Simulation summary

At the MGGAC level, Si substituting for Al (site 1 of 2) in In4Al2P3As3 (P3m1) (1 in 8) (remark: doubtful: the moment doesn't fit the electron count, so bands are partly filled on this k-mesh) shows a total magnetization of the cell of 0.753 μB and a maximum atom-resolved spin moment of 0.120 μB. According to r2SCAN+rVV10, a neutral vacancy on the O sublattice (site 1 of 3) in nickel(II) diselenite (NiSe2O5) (C2/c) (32-atom cell) has a total magnetization of the cell of 0.000 μB and a maximum atom-resolved spin moment of 1.694 μB. According to r2SCAN, a Ga atom occupying a Ti lattice site (site 1 of 3) in Li4Ti5O12 (C2/c) (1 in 10) has a total magnetization of the cell of 1 μB and a maximum atom-resolved spin moment of 0.762 μB. According to optPBE-vdW, a Hg atom occupying an In lattice site in CaInCl3 (Cmcm) (1 in 6) has a total magnetization of the cell of 1 μB and a maximum atom-resolved spin moment of 0.403 μB. According to rSCAN, Ge substituting for B in AlBN2 (P3m1) (1 in 9) has a total magnetization of the cell of 1 μB and a maximum atom-resolved spin moment of 0.194 μB. According to LDA, a Cd atom occupying a Ga lattice site in AgGaP2Se6 (P-31c) (1 in 4) (remark: doubtful) has a total magnetization of the cell of 0.000 μB and a maximum atom-resolved spin moment of 0.000 μB. At the r2SCAN level, a neutral vacancy on the In sublattice (site 2 of 2) in ScInAlN3 (P2/m) (48-atom cell) (remark: doubtful) shows a total magnetization of the cell of 1.052 μB. According to PBEsol, a Ni atom occupying a Ga lattice site (site 1 of 2) in Mg3Ga2Si3N8 (P-4) (1 in 4) has a total magnetization of the cell of 3 μB and a maximum atom-resolved spin moment of 1.573 μB. At the r2SCAN+rVV10 level, a neutral F interstitial in 2H-silver nickel oxide (P63/mmc) (32-atom cell) shows a total magnetization of the cell of 9 μB. According to SCAN+rVV10, neutral P on the Al site (next to 1 P and 3 Sb) in ordered AlP0.4As0.2Sb0.4 (Cm) (30-atom cell) has a total magnetization of the cell of 0.000 μB and a maximum atom-resolved spin moment of 0.000 μB. According to PBEsol, neutral Cd on the Co site in CdCoC2O6 (R-3) (40-atom cell) has a total magnetization of the cell of 9 μB and a maximum atom-resolved spin moment of 2.549 μB. At the r2SCAN level, In substituting for Sn in SrLa2SnO6 (P21/c) (1 in 4) shows a total magnetization of the cell of 1 μB and a maximum atom-resolved spin moment of 0.154 μB. According to BEEF-vdW, a neutral vacancy on the Fe sublattice in clinopyroxene NaFeGe2O6 (40-atom cell) (remark: not the ground state) has a total magnetization of the cell of 9.999 μB and a maximum atom-resolved spin moment of 3.864 μB. According to SCAN, neutral interstitial Rb in Rb2LiVO4 (Cmc21) (32-atom cell) has a total magnetization of the cell of 1 μB and a maximum atom-resolved spin moment of 0.819 μB. At the BEEF-vdW level, a Mo atom occupying a Bi lattice site in Ca2AlBiO6 (P21/c) (1 in 4) shows a total magnetization of the cell of 1 μB and a maximum atom-resolved spin moment of 0.193 μB. According to PBEsol+SOC, a C atom occupying a S lattice site (site 1 of 2) in 4H-zinc(II) sulfide (1 in 16) (remark: doubtful: the moment doesn't fit the electron count, so bands are partly filled on this k-mesh) has a total magnetization of the cell of 1.315 μB, a maximum atom-resolved spin moment of 0.355 μB and a maximum absolute m_orb over all atomic sites of 0.001 μB.